DFT results

We ran PBE0-D3(BJ)/SMD//B3LYP-D4 on the aqueous oxidation of the Si-H bond of SiH2(SiH3)-H (a cluster model of silicon) by H2SO5 (3 further explicit waters, etchant at 1 mol/L, its parts already together, one-step oxidation) (remark: this method missed its lab check; B3LYP-D4 and ωB97M-V disagree, so the saddle may be misplaced) and found that its Δ‡G at 25 °C (greatest increase from the reactants or any preceding local minimum) is 112.0 kJ/mol and its log10(k_Eyring/s⁻¹) per bond at 25 °C with 1 mol/L pre-associated etchant is -6.8.

We ran PBE0-D3(BJ)/SMD//B3LYP-D4 on the aqueous cleavage of the Si-N bond of Si(NH2)3-N(SiH3)2 (a cluster model of silicon nitride) by H2O2 with its O-O bond intact (1 M etchant, 3 more waters treated explicitly, associative channel) (remark: this method missed its lab check; probably overstates the barrier, as another protonated group would leave first; rough, as its top isn't a saddle; ωB97M-V's Si-N barriers are far below those from measured etch rates) and found that its Gibbs energy of activation at 25 °C taken as the largest increase from the reactants or any preceding minimum on or off the reaction path is 75.3 kJ/mol and its lg(k/s⁻¹) per bond from Eyring theory at 25 °C and c(etchant) = 1 mol/L is -0.4.

When the aqueous cleavage of the Si-O bond of Si(OSiH3)2(O⁻)-OSiH3 (a cluster model of SiO2 in an alkali) by OH⁻ (1 M etchant, 3 more waters treated explicitly, associative channel) is calculated with PBE0-D3(BJ)/SMD//B3LYP-D4 (remark: this method missed its lab check; continuum solvation is poor at so high a charge), the Δ‡G at 25 °C (greatest increase from the reactants or any preceding local minimum) is 81.1 kJ/mol and the lg(k/s⁻¹) per bond from Eyring theory at 25 °C and c(etchant) = 1 mol/L is -1.4.